1. zinc-blende BAs, substitutional gallium on the boron site (GaB), neutral charge state, defect density 1×10²⁰ cm⁻³: HSE06 (partly with r2SCAN force constants) + T-matrix and Boltzmann transport (remark: the same calculation in r2SCAN missed its lab check) suppression of the phonon thermal conductivity at 300 K 89 %, excess thermal resistivity at 300 K 4.8 m K/kW
2. baddeleyite-type HfO2, Mo(i) migration, path: the lowest for long-range travel along one line, charge +2: GGA-PBEsol (remark: a rival form or path lies close; the supercell may bias an open shell's anisotropy; not checked against measurements) ΔP_min, lowest principal value of the transition-state elastic dipole tensor less the orientational average of the ground-state one (P > 0 for expansion) -1.8 eV, middle principal value of the elastic dipole difference between the transition state and the orientational average of the ground state, positive for expansion 10.5 eV, largest principal value of the saddle-point elastic dipole tensor relative to the orientationally averaged ground-state dipole tensor (positive for lattice expansion) 32.1 eV
3. ruthenium vacancy defect at the (100)-oriented surface of CsCl-type RuAl terminated by aluminum atoms, unreconstructed surface, lowest-energy termination: PBEsol + transition-state theory with r2SCAN vibrations (remark: the same calculation in r2SCAN missed its lab check on pure metals' adatoms; uses lower magnetic states in which it wasn't relaxed) common logarithm of the diffusion coefficient of the individual defect in cm²/s at 300 °C -24.2, common logarithm of the surface mass-transport product δD (cm³/s) in stoichiometric material at 100 °C -62.9, common logarithm of the surface mass-transport product δD (cm³/s) in stoichiometric material at 300 °C -43.7, common logarithm of the surface mass-transport product δD (cm³/s) in stoichiometric material at 400 °C -38.4
4. Fe atom at an interstitial site inside a suspended 2H-MoSe2 monolayer: r2SCAN+rVV10 (remark: the same atoms are lower as another defect; not checked against measurements) binding energy of the free neutral atom to the sheet (positive if bound) 1.41 eV
5. the gas-phase reaction Y(OiPr)3 → Y(OH)(OiPr)2 + propene: ωB97M-V//PBE0-D3(BJ) (remark: not checked against measurements) 298 K reaction enthalpy 61.7 kJ mol⁻¹, ΔGr at 298 K and 1 bar 11 kJ mol⁻¹, ΔGr at 500 K and 1 bar -27 kJ mol⁻¹, ΔGr at 700 K and 1 bar -64 kJ mol⁻¹
6. PbZrO3 in Pbam, Cd on Pb's site, on the 4h site with 8 O neighbours at a mean 2.73 Å, in the growth that favours it most, with chemical potentials relative to the elements of -1.42 eV for Cd and -1.39 eV for Pb: r2SCAN with HSE06 band edges (remark: not checked against measurements) defect formation energy ΔHD,q (q = 0, EF = EV) 0.63 eV, defect formation energy ΔHD,q (q = -1, EF = EV) 3.86 eV, defect formation energy ΔHD,q (q = -2, EF = EV) 6.76 eV, energy of defect formation with the Fermi level at the gap centre 0.63 eV
7. gas-phase electron-impact dissociative ionization e + IrCl(OH) → IrCl⁺ + OH + 2e: r2SCAN-D4//ωB97X-D3(BJ) (remark: not checked against measurements) reaction threshold energy from thermochemistry at 0 K 13.03 eV
8. the gas-phase reaction YPhCl2 → YCl2 + Ph: ωB97M-V//PBE0-D3(BJ) (remark: not checked against measurements) bond dissociation enthalpy at 298 K 341.1 kJ mol⁻¹, ΔGr at 298 K and 1 bar 292 kJ mol⁻¹, ΔGr at 500 K and 1 bar 257 kJ mol⁻¹, ΔGr at 700 K and 1 bar 221 kJ mol⁻¹
9. gas-phase reaction Al(CH3CH2CH2CH2)(CH3)2 → Al(CH3CH2CH2CH2)(CH3) + CH3: r2SCAN+rVV10//PBE0-D3(BJ) (remark: not checked against measurements) ΔHr(T = 298 K) 321.1 kJ mol⁻¹
10. zinc-blende GaAs in F-43m, hydrogen interstitial next to a vacant arsenic site (H(i)–Va(As)), charge -1, spin 1/2, about C1 symmetry, nucleus: Ga with 3 As at 2.49 to 2.67 Å, 1 Ga at 2.73 Å and 1 H at 2.77 Å, 3.62 Å from the atom with the most spin: HSE06 hybrid DFT (remark: this charge is never the stable one; rough, as it's sensitive to the k-mesh; the isotropic part lacks core polarization) principal value of A(⁶⁹Ga) closest to zero 285 MHz, middle principal value of A(⁶⁹Ga) by magnitude 292 MHz, ⁶⁹Ga A-tensor eigenvalue of largest magnitude 306 MHz
11. carbon-depositing step CCO* → CO* + C* on the (111) face of rhodium: optB88-vdW//rev-vdW-DF2 (remark: the same calculation in rev-vdW-DF2 missed its lab check) activation energy from the adsorbed reactant 0.58 eV
12. (010)-oriented 180° domain boundary in polar orthorhombic Hf0.5Zr0.5O2, space group Pca2_1, with the tetragonal pattern kept and the polar layers in register, cations ordered in planes that alternate along c, at -2% biaxial strain across the polar axis: r2SCAN+rVV10 d_mean(Hf) inside a domain 2.126 angstrom, d_mean(Zr) inside a domain 2.142 angstrom, mean bond length of Hf at the wall 2.205 angstrom, mean bond length of Zr at the wall 2.215 angstrom, Hf mean bond length (moving domain wall, transition state) 2.164 angstrom, Zr mean bond length (moving domain wall, transition state) 2.178 angstrom